Calculated properties

compound; space group; functional; magnetic moment per atom [μB/atom]
SrFe₂C₂ (strontium iron carbide); I4/mmm, #139; DFT-r2SCAN; 0.00